Task: estimate the DFT-r2SCAN result for a free-standing 0.49 nm thick (111) film of Nb3Al (Pm-3n) (7 atomic layers, both faces Al-terminated).
Answer: relaxed interlayer distance between layers 1 and 2 from the top 0.722 Å, relaxed interlayer distance between layers 2 and 3 from the top 1.190 Å and relaxed interlayer distance between layers 3 and 4 from the top 0.151 Å

Q: What does DFT-r2SCAN give for a free-standing 1.28 nm thick (100) film of orthorhombic NiSi (#62) (20 atomic layers, both faces Si-terminated and cut 0.87 Å above the next Ni layer, with 5.4 Cl atoms/nm² adsorbed in an ordered layer on the top face)?
A: The relaxed interlayer distance between layers 1 and 2 from the top is 0.770 Å, the relaxed interlayer distance between layers 2 and 3 from the top is 0.103 Å and the relaxed interlayer distance between layers 3 and 4 from the top is 0.811 Å.

Task: estimate the DFT-r2SCAN result for a free-standing 0.55 nm thick (001) film of HfSi2 (Cmcm) (3 atomic layers).
Answer: relaxed interlayer distance between layers 1 and 2 from the top 1.809 Å and relaxed interlayer distance between layers 2 and 3 from the top 1.809 Å